orthorhombic ordered V2Al0.5Ga0.5 (Cmmm, #65) / MS1 (remark: doubtful: it includes the strain energy of another functional's geometry) / energy of mixing from V2Ga and V2Al in the I4/mmm structure 5.402 meV/atom
cubic KLaTa2O6 (Fm-3m, #225), Sr on the K site, 1-in-4 replacement / r2SCAN / density of states within about 0.4 eV of the Fermi level 0.300 states/eV per atom
CsVMo2O8, (10-10) film, about 15 Å thick, with W for the outermost Mo / HISS / computed band gap 2.01 eV
tetragonal RuRh2Pt (I4/mmm, #139) / PET-OMat-S (machine-learned potential) / lowest optical phonon at the zone centre (negative if imaginary) 149.3 cm⁻¹
C15 TiCr2, Y on the Cr site, 1-in-16 replacement / r2SCAN / substitution energy 3.70 eV
trigonal Y3CuAl3Si2 (P31m, #157), Ga on the Al site, 1-in-9 replacement / HSE06 / density of states within about 0.4 eV of the Fermi level 0.324 states/eV per atom
monoclinic ordered CdS0.375Se0.375Te0.25 (Pm, #6), neutral H interstitial, simulation box of 32 atoms / r2SCAN / largest shift of a host atom 0.841 Å
trigonal PtSeTe (P-3m1, #164) / LDA / density of states within about 0.4 eV of the Fermi level 0.364 states/eV per atom
tetragonal ordered Hf0.5Ti0.5Ag5 (I4/mmm, #139) / LDA / density of states within about 0.4 eV of the Fermi level 0.580 states/eV per atom
rhombohedral CdRhF6 (R-3, #148), neutral Cd vacancy, simulation box of 32 atoms / r2SCAN / mean outward shift of the defect site's first shell of neighbours 0.042 Å / largest shift of a host atom 0.094 Å
tetragonal beryllium diphosphide (P41212, #92) / PBEsol / formation energy -0.32 eV per atom
trigonal GeBi4Te7 (P-3m1, #164), Si on the Te site (site 2 of 4), 1-in-21 replacement / rMS-RPBEl (remark: doubtful: it includes the strain energy of another functional's geometry) / substitution energy 2.52 eV
Ca3Cu2Zn2P4 (P-3m1), Sb substituting for P (3-fold site), 1 in 12 / PBEsol / substitution energy 1.03 eV
hexagonal YScPt (P-62m, #189), (10-10) slab, 18.3 Å thick film / rev-vdW-DF2 (remark: doubtful: it includes the strain energy of another functional's geometry) / surface energy 1.44 J/m²
rock-salt ScAs (Fm-3m), (001) surface, 16.2 Å film / HSE06 / density of states within about 0.2 eV of the Fermi level 0.055 states/eV per atom
tetragonal Nb3B2 (P4/mbm, #127) / rSCAN / density of states within about 0.4 eV of the Fermi level 0.288 states/eV per atom